Computed values

Q: What does hybrid DFT (HSE06) give for aluminum-doped wurtzite Ga$_{0.75}$Sc$_{0.25}$N (25% of cation sites) (no applied stress, one SQS realization with cell contents Ga$_{24}$Sc$_{12}$Al$_{12}$N$_{48}$) (remark: the same calculation in r2SCAN+rVV10 missed its lab check)?
A: The optical dielectric constant normal to the c-axis is 5.06 and the ε$_∞$,∥ is 5.22.